a (100)-oriented AgCuIn2Te4 surface [I-42m] (thickness t = 12.6 Å) was studied in hybrid DFT (HSE06), where its electron affinity equals 4.74 eV.

Within DFT-PBEsol, a (11-20)-oriented TlCdCrCl6 surface [P312] (thickness t = 13.0 Å) is found to have an electron affinity of 5.44 eV.